DFT results

Compound  Space group  Case  Functional  Remark  max. atomic spin moment ms [μ_B]
molybdenum vanadium oxide (MoV3O8)  C2/m  -  DFT-r2SCAN  doubtful: two programs disagree under PBEsol  1.511
MnC2O6  P2_1/c  alternating spin-up and spin-down (001) planes  revTPSS  -  2.849
CsCrP2Se7  C2  -0.5% uniaxial strain along [100]  DFT-PBEsol  -  3.279
yttrium erbium vanadium oxide (YErV2O8)  I-4  -  DFT-PBEsol  -  2.869